Calculated properties

a C dangling bond (backed by three Si) with added H near the interface of SiO2 on the polar faces of 4H-SiC (model 2), 1.0 Å into the 4H-SiC from interface 2, the C face, (000-1), of 4H-SiC against SiO2 / DFT-r2SCAN (remark: one site in one model; a lower structure may be missing; the same calculation in HSE06 missed its lab check) / binding energy (positive if bound) relative to interstitial H 7.2 Å into the 4H-SiC (Fermi level at the VBM of 4H-SiC): 2.95 eV / binding energy (positive if bound) relative to interstitial H 7.2 Å into the 4H-SiC (Fermi level at mid-gap of 4H-SiC): 4.17 eV / binding energy (positive if bound) relative to interstitial H 7.2 Å into the 4H-SiC (Fermi level at the CBM of 4H-SiC): 1.88 eV